crystal, functional, remark, energy relative to the free gas (at the transition state for passing through) [eV], "adsorption energy (in its physisorption well, negative if bound) [eV]", barrier to pass through the sheet from its physisorption well [eV]
one N2 molecule on free-standing graphene with a divacancy whose 4 rim atoms are replaced by O, r2SCAN+rVV10, r2SCAN+rVV10 missed its lab check on the few such cases measured, 4.64, -0.148, 4.79